Computed values

| compound | symmetry | system | theory | electron affinity [eV] |
|---|---|---|---|---|
| Pb4SSe2Te | P4/mmm | (110) surface, 9.2 Å film | r2SCAN+rVV10 | 3.69 |
| RaCd2P2 | P-3m1 | (11-20) surface, 4.4 Å film | r2SCAN+SOC | 2.67 |
| SnPtO4 | - | neutral oxygen vacancy (next to 2 Pt and 1 Sn) in a sheet, 36-atom supercell | MS-B86bl | 5.41 |
| rhombohedral CsO3Cl(11-20) surface | R3m, #160 | 9.5 Å thick film | GGA-PBEsol | 1.13 |